Calculated properties

## cubic tin dioxide (Pa-3), Y-on-Sn substitution, 1 out of 8
LDA results
total spin magnetic moment of the cell: 1.004 μB
maximum site-projected spin moment: 0.076 μB

## post-perovskite magnesium metagermanate (Cmcm), Ga-on-Mg substitution, 1 out of 6
PBEsol results
remark: doubtful
total spin magnetic moment of the cell: 0.406 μB
maximum site-projected spin moment: 0.163 μB

## Li3TaO4 (P2/c), neutral Li vacancy (site 6 of 6), 48-atom cell
vdW-DF results
total spin magnetic moment of the cell: 0.998 μB
maximum site-projected spin moment: 0.157 μB

## K2NiF4-type dicalcium silicate, W-on-Si substitution, 1 out of 5
PBEsol results
total spin magnetic moment of the cell: 2 μB